Computed values

C dangling bond on a C adatom above a subsurface second-layer C, back-bonded to three Si, near the interface of SiO2 with the polar (0001) and (000-1) faces of 4H-SiC, 0.5 Å into the amorphous SiO2 from interface 1, the Si face, (0001), of 4H-SiC against SiO2, total charge +1, reaction: among the atoms of C-H + H in a bond of the channel, a step that breaks C-H, Si-C and Si-H and forms C-Si and C-H | HSE06 (remark: one path at one site in one model; this method missed its lab check) | reaction energy (final less initial state): -2.51 eV